wurtzite AlN (space group P63mc, #186), defect pair of a Zr dopant on an Al site and a Zr dopant on an Al site, charge +1, spin 1/2, about Cs symmetry, nucleus: Al with 4 N at 1.88 to 1.89 Å, 3.19 Å from the atom with the most spin, mean of 2 alike; DD-PBE0 on HSE06 geometries; aluminum-27 nuclear quadrupole coupling eQV_zz/h: 2.52 MHz; ∫(ρ↑ − ρ↓) dV over the atom's Voronoi cell: 0.003 electrons
α-Al2O3 (space group R-3c), C on Al's site next to Ga on Al's site, charge +3, spin 1, about C1 symmetry, nucleus: Al with 6 O at 1.82 to 1.99 Å, 1.88 Å from the atom with the most spin; DD-PBE0 on HSE06 geometries; aluminum-27 nuclear quadrupole coupling eQV_zz/h: -2.74 MHz; ∫(ρ↑ − ρ↓) dV over the atom's Voronoi cell: -0.009 electrons